DFT results

crystal & theory & result \\
\hline
a-Ti$_{0.50}$(Si,Ge)0.50/Si$_{0.5}$Ge$_{0.5}$ interface model 3 with B_Ge in plane 3 (site 3, first shell of 2 Ge and 2 Si) & r²SCAN & volume added by the dopant -16.3 Å³; energy left once the dopant is taken out 0.0026 eV; volume change left once the dopant is taken out, in size 1.1 Å³ \\
Cu Σ5(310) grain boundary with C at interstitial site 1 & r²SCAN (CP2K, on a learned potential's structure) & specific resistance 0.6111 fΩ m² \\
O-decorated Σ11(113) Cu GB (interstitial positions 1 and 2 occupied, 4-fold cell) & PET-MAD (a learned potential) & segregation energy per defect -0.49 eV; boundary energy -0.0274 J/m²; excess volume 0.439 Å \\
B for Si in plane 2 (site 2, with 4 Si as neighbours) at a contact of amorphous Hf0.50Si0.50 on Si, sample 1 & HSE06 with spin–orbit coupling & segregation energy from the bulk -0.876 eV; shift of the electron barrier 0.421 eV \\
silicon diffusion via Si¹⁺-O-Si⁴⁺ at the -0.1% strained SiO$_{2}$/Si(110) interface (model A, across 28, Si-O-Si bond angle 150°) & r²SCAN (VASP, relaxed, arrangements: 3) & formation energy relative to the atom in crystalline Si 2.23 eV; energy change in the hop 1.04 eV \\
a Σ11(332) grain boundary in Cu with its roomy atom taken out & PET-MAD (a learned potential, grain ang: 20, relaxed ang: 15) & segregation energy per defect -0.0573 eV; boundary energy 1.36 J/m²; excess volume 0.582 Å \\
Si hopping along Si⁰-Ge(for Si²⁺)-O at a Si(110)/SiO2 interface, model D (entry 25: Si-Si 2.35 Å, Si-O-Si 134°) & HSE06 (VASP, on a learned potential's structure) & formation energy relative to the atom in crystalline Si 2.55 eV; energy change in the hop 0.101 eV \\
O/W(110) after exposure to 2 L of O$_{2}$ at 450 K & BEEF-vdW (VASP) & adsorption energy of the last O atoms -3.92 eV; mean O adsorption energy -3.96 eV \\
boron dopant replacing silicon at site 1 of atomic plane 4 (coordinated by 4 Si) at the interface between silicon and amorphous Ti$_{0.50}$Si$_{0.50}$, sample 5 & r²SCAN & volume added by the dopant -11.1 Å³; energy left once the dopant is taken out 0.00029 eV; volume change left once the dopant is taken out, in size 0.082 Å³ \\
Σ11(332) grain boundary in Mo with O in hole 2 and O in hole 3 and O for its roomy atom & PET-MAD (a learned potential) & segregation energy per defect -2.25 eV; excess volume 1.19 Å \\
O/Zr/Ti/Zr(0001) & PET-MAD (a learned potential) & O adsorption energy at 1/4 ML -7.16 eV; O adsorption energy from 1/4 to 1/2 ML -6.84 eV; O adsorption energy from 1/2 to 1 ML -6.56 eV; upright O vibration at 1/4 ML 464 cm⁻¹ \\
aluminum diffusion via the O-Si⁴⁺-O path at a thick, rough Si(001)/SiO$_{2}$ interface strained by -1.4% (model C, around site 14, Si-O-Si bond angles of 132° and 160°) & HSE06 & formation energy relative to the atom in crystalline Si 1.96 eV; energy change in the hop 0.676 eV; migration barrier 2.29 eV \\
N diffusion via the O-Al-O path around site 19 at a rough SiO$_{2}$/Si(001) interface with a net charge of -1 (Al on a Si⁴⁺ site, Si-O-Si bond angles of 142° and 132°) & PET-MAD (a learned potential) & formation energy relative to the atom in crystalline Si and a host with the same charge 2.86 eV; migration barrier 1.46 eV \\
Rh Σ3(111) grain boundary with vacancies at both the loose site and the tight site (4-fold supercell) & PET-MAD (a learned potential) & segregation energy per defect -0.136 eV; excess volume 0.800 Å \\
oxygen on a monolayer of Al on Re on Al(111) & HSE06 (VASP, free layers: 2, layers: 4) & O adsorption energy at 1/4 ML -4.10 eV; O adsorption energy from 1/4 to 1/2 ML -4.21 eV; O adsorption energy from 1/2 to 1 ML -5.23 eV; change in work function at 1/4 ML 0.69 eV \\
oxygen on a monolayer of Ru on Ir(111) at +7.5% strain & PET-MAD (a learned potential) & O adsorption energy at 1/4 ML -4.34 eV; O adsorption energy from 1/4 to 1/2 ML -3.71 eV; O adsorption energy from 1/2 to 1 ML -2.81 eV; upright O vibration at 1/4 ML 400 cm⁻¹ \\
interfacial B hop in entry 60 (rough Si(001)/SiO$_{2}$, path Si(0)-Si(+2)-O, r(Si-Si) = 2.47 Å, θ(Si-O-Si) = 171°) & PET-MAD (a learned potential) & energy change in the hop -0.912 eV; migration barrier 1.20 eV \\
P hopping along Si³⁺-O-Si⁴⁺ at a rough Si(001)/SiO2 interface (across 28: Si-O-Si 163°) with charge +1 & PET-MAD (a learned potential) & formation energy relative to the atom in crystalline Si and a host with the same charge 4.13 eV; energy change in the hop 0.393 eV \\
sample 2 of silicon contacted by amorphous Y$_{0.33}$Si$_{0.67}$ with the Si atom at site 3 of plane 1 (adjacent to 2 Y and 3 Si) replaced by C & r²SCAN (our DFT code, on VASP's structure) & segregation energy from the bulk -0.156 eV; shift of the electron barrier -0.192 eV \\
Σ3(111) molybdenum grain boundary with carbon in interstice 1 and sulfur replacing the host atom at the tight site & PET-MAD (a learned potential) & segregation energy per defect -1.40 eV; excess volume 1.05 Å \\
S-substituted (10-12) grain boundary of Ru (large-volume site) & r²SCAN (our DFT code, on a learned potential's structure) & specific resistance 0.7169 fΩ m² \\
the insertion of Si(OH)2 into H3Si-F & OrbMol (a learned potential, on PBE0 structures) & binding energy of the complex 8.28 kJ/mol; insertion barrier 67.55 kJ/mol; reaction energy -138.74 kJ/mol \\
a-Ti$_{0.50}$(Si,Ge)0.50/Si$_{0.5}$Ge$_{0.5}$ interface model 4 with P_Ge in plane 3 (site 3, first shell of 1 Ge and 3 Si) & r²SCAN (VASP, relaxed) & segregation energy from the bulk -0.734 eV; shift of the electron barrier -0.292 eV; volume added by the dopant -1.11 Å³ \\
O hopping along O-Si⁴⁺-O in amorphous SiO2, model A (around 134: Si-O-Si 171° and 138°) & PET-MAD (a learned potential) & energy change in the hop -0.0419 eV; migration barrier 1.56 eV \\